Calculations on the (101̄1) Ni₆GeP₂ surface [P6̄2c, no. 190] (no spin) with DFT-LDA yield a surface energy per unit area of 1.57 J/m^2. With r2SCAN meta-GGA, we obtain for the (110) surface of Ga4As2O9 [Pmna] a surface energy per unit area of 1.03 J/m^2. Calculations on the (11-1) surface of Rb2BaSiO4 [C2/m] with DFT-LDA yield a surface energy per unit area of 0.40 J/m^2. With r2SCAN meta-GGA, we obtain for the (100) surface of AgAuTeS3 [P21/m] a surface energy per unit area of 0.17 J/m^2. Calculations on the (110) Na₂TiO₃ surface [Cc, no. 9] with r2SCAN meta-GGA (remark: may be polar) yield a surface energy per unit area of 0.72 J/m^2. Calculations on the (110) Ca₃Mg₈RuRh₃ surface [I4/mmm, no. 139] with r2SCAN meta-GGA yield a surface energy per unit area of 0.98 J/m^2. Calculations on the (0001) Na₇Bi₂Nb₅O₂₁ surface [R3̄, no. 148] with r2SCAN meta-GGA yield a surface energy per unit area of 0.39 J/m^2. With r2SCAN meta-GGA, we obtain for the (101̄) Sr₁₆PdSn₇O₃₂ surface [P2/m, no. 10] a surface energy per unit area of 1.04 J/m^2. With r2SCAN meta-GGA, we obtain for the (112̄0) Na₂BiNbO₆ surface [R3, no. 146] a surface energy per unit area of 0.90 J/m^2. With r2SCAN meta-GGA, we obtain for the (112) surface of LuPa3N4 [P4/nmm] a surface energy per unit area of 1.94 J/m^2. Calculations on the (101̄) TiSnF₈ surface [P2₁, no. 4] with r2SCAN+U+rVV10 yield a surface energy per unit area of 0.22 J/m^2. With r2SCAN+U+rVV10, we obtain for the (100) CuSe₂O₅ surface [C2/c, no. 15] a surface energy per unit area of 0.24 J/m^2.